First-principles data

B + Cs system (two neutral atoms in free space), lowest electronic state found, relative to the separated-atom limit / scalar-relativistic Hartree-Fock (remark: not checked against measurements) / interaction energy at a separation of 0.2 Å 5273.2 eV / interaction energy at a separation of 0.25 Å 3286.4 eV / interaction energy at a separation of 0.3 Å 2173.0 eV / interaction energy at a separation of 0.35 Å 1518.2 eV / interaction energy at a separation of 0.4 Å 1107.4 eV / interaction energy at a separation of 0.5 Å 626.8 eV